First-principles data

## SnGeSi2O8 [Pmmm], +1% biaxial strain in the (001) plane
DFT-PBEsol results
a: 2.898 Å
cell parameter along the b axis: 6.293 Å
lattice parameter c: 6.281 Å
D_calc: 5.443 g cm⁻³
average nearest-neighbour interatomic distance: 1.846 Å
minimum distance from Si to its nearest neighbors: 1.760 Å